DFT results

[rSCAN] HfSnSiO₆ [P2] (remark: doubtful: it includes the strain energy of another functional's geometry): mixing enthalpy with respect to C222 SnSi₂O₆ and C222 SnHf₂O₆ = -1.451 meV atom⁻¹